DFT results

NaBiS2 [R-3m, No. 166], -1% biaxial strain in the (0001) plane
functional: PBE+D3(BJ)
cell volume per atom: 23 A^3/atom